PBEsol run on vanadium nickel phosphide (VNiP) in F-43m, (110) surface plane, 3.8 Å thin film (remark: doubtful) finished: maximum spin magnetic moment on a single atom = 1.653 μB